DFT results

SiSn₃ (P4̄m2, No. 115) was studied in SevenNet-l3i5 (machine-learned potential), where its bulk modulus K equals 43 GPa.

W4Ag (I4/mmm) was studied in EAM (force field), where its bulk modulus K equals 258 GPa.

Within PET-MAD-S 1.6 (machine-learned potential), Pb5S3Te2 (R-3m) is found to have a bulk modulus K of 48 GPa.

Se5S4 (P1) was studied in PET-OMAD-S+D3(BJ) (machine-learned potential), where its bulk modulus K equals 30 GPa.

Within PET-MAD-S 1.6 (machine-learned potential), CsF₆TiTl (P3m1, No. 156) is found to have a bulk modulus K of 27 GPa.

aluminum hydride (Fd3̄m, No. 227) was studied in DFT (PBE), where its bulk modulus K equals 34 GPa. Measurements on AlH3 (R-3c) find a bulk modulus of 47.9 GPa (298 K, DAC XRD compression).

ScGa3O6 (R-3) was studied in DFT (PBEsol), where its bulk modulus K equals 172 GPa.

Within SevenNet-l3i5 (machine-learned potential), Cl₈Mg₃Zn (P1, No. 1) is found to have a bulk modulus K of 5 GPa.

CsPbBr2Cl (P4/mmm) was studied in DFT (PBE), where its bulk modulus K equals 20 GPa.

Sn2Si3Ge5 (P3m1) was studied in SevenNet-0 (machine-learned potential), where its bulk modulus K equals 56 GPa.

Br₃Cl₃Ru₂ (Amm2, No. 38) was studied in rVV10, where its bulk modulus K equals 22 GPa.

Ba₃O₁₂SrZr₄ (Pm, No. 6) was studied in SevenNet-l3i5 (machine-learned potential), where its bulk modulus K equals 142 GPa.